First-principles data

We ran TASK on N on O's site near the interface of amorphous Al2O3 on ZnO(11-20) (at a depth of 2.3 Å in the ZnO from interface 1) (remark: one site in one model; shallow levels aren't counted) and found that its preferred charge state in the p-type limit (Fermi level at the ZnO VBM) is 2 e and its q(E_F = E_CBM), ZnO is -1 e.